| Formula | Theory | Remark | log10(k$_∞$/cm³ molecule⁻¹ s⁻¹) at 100 °C | log10(k$_∞$/cm³ molecule⁻¹ s⁻¹) at 200 °C | log10(k$_∞$/cm³ molecule⁻¹ s⁻¹) at 300 °C | log10(k$_∞$/cm³ molecule⁻¹ s⁻¹) at 400 °C |
|---|---|---|---|---|---|---|
| Si(CH$_3$)$_3$(N(CH$_3$)$_2$)(g) + GeH$_4$(g) → SiH(CH$_3$)$_3$(g) + GeH$_3$N(CH$_3$)$_2$(g) | transition-state theory with Eckart tunneling on r2SCAN-D4//ωB97X-D3(BJ) | not checked against measurements | -37.9 | -33.0 | -29.8 | -27.5 |